Calculated properties

Crystal, Symmetry, Method, Result
rhombohedral PbZn₄Se₂Te₃, R3m, TASK, hole conductivity effective mass (directional harmonic mean) 0.363 m₀
Ac2AlInTe4, Pm, PBEsol, hole conductivity effective mass (directional harmonic mean) 0.265 m₀; modulus of rigidity (Hill average) 27.63 GPa; Hill Young's modulus EH 69.58 GPa; highest phonon frequency at q = 0 for the cell used in the calculation 266.2 cm⁻¹; excess enthalpy over a mechanical mixture of P21/m AcAlTe₂ and P21/m AcInTe₂ 8.704 meV per atom; Poisson's ratio (Voigt–Reuss–Hill average) 0.259
Cs2Cd3Zr2S8, P-1, r2SCAN, hole conductivity effective mass (directional harmonic mean) 1.770 m₀
triclinic ordered PtSn₀.₂₅Si₀.₇₅S, P1, r2SCAN, hole conductivity effective mass (directional harmonic mean) 0.482 m₀; highest phonon frequency at q = 0 for the cell used in the calculation 418.2 cm⁻¹; excess enthalpy over a mechanical mixture of Pca21 PtSiS and Pca21 PtSnS 37.05 meV per atom